At the DFT (LDA) level, Ge2InScTe5 [P-3m1] shows a density of states within about 0.4 eV of the Fermi level of 0.271 states/eV per atom.